Simulation summary

With r2SCAN meta-GGA, we obtain for Cu migration along the Σ5 (310)[001] symmetric tilt grain boundary in fcc Rh (remark: this method missed its lab check) a diffusion barrier of the Cu_RhV_Rh pair along [001] of 0.92 eV and a diffusion barrier of the Cu_RhV_Rh pair along [1-30] of 0.95 eV.